DFT results

YbCuO2 in R-3m was studied in r2SCAN+U (remark: the magnetic order is undecided), where its total magnetic moment per atom equals 0.25 Bohr magnetons per atom.
Mg₅Hf₇Zr₂N₁₄ in C2/m was studied in DFT (r2SCAN), where its total magnetic moment per atom equals 0.00 Bohr magnetons per atom.
V2W2FeB4 in C2/m was studied in DFT (r2SCAN) (remark: the magnetic order is undecided), where its total magnetic moment per atom equals 0.00 Bohr magnetons per atom.
Within DFT (r2SCAN), Cd3V2O8 in P21/c is found to have a total magnetic moment per atom of 0.00 Bohr magnetons per atom.
Cu₂BeSiSe₄ in I4̄ was studied in DFT (r2SCAN), where its total magnetic moment per atom equals 0.00 Bohr magnetons per atom.
Within DFT (r2SCAN), B2AsP in I-42d is found to have a total magnetic moment per atom of 0.00 Bohr magnetons per atom.
Pt2SnS6 in P3m1 was studied in r2SCAN+rVV10, where its total magnetic moment per atom equals 0.00 Bohr magnetons per atom.
NbMnB4 in Immm was studied in DFT (r2SCAN) (remark: the magnetic order is undecided), where its total magnetic moment per atom equals 0.57 Bohr magnetons per atom.
Within DFT (r2SCAN), MnGeO₄ in Cmmm is found to have a total magnetic moment per atom of 0.00 Bohr magnetons per atom.
Within hybrid DFT (HSE06), GeSi in P-6m2 is found to have a total magnetic moment per atom of 0.00 Bohr magnetons per atom.
Within DFT (r2SCAN), KCu₃AuTe₂ in P4/nmm is found to have a total magnetic moment per atom of 0.00 Bohr magnetons per atom.
LiLuTi2O6 in R3 was studied in DFT (r2SCAN), where its total magnetic moment per atom equals 0.00 Bohr magnetons per atom.
Within DFT (r2SCAN), ScPt₂Zn in I4/mmm is found to have a total magnetic moment per atom of 0.00 Bohr magnetons per atom.
tetragonal PrVO₄ in I4₁/amd was studied in r2SCAN+U (remark: 4f moments left out), where its total magnetic moment per atom equals 0.00 Bohr magnetons per atom.
Within r2SCAN+rVV10, ordered Mg₀.₅Zn₀.₅Se in P4̄m2 is found to have a total magnetic moment per atom of 0.00 Bohr magnetons per atom.
Within r2SCAN+rVV10, K₃Mo₂O₇Br in P6₃/mmc is found to have a total magnetic moment per atom of 0.00 Bohr magnetons per atom.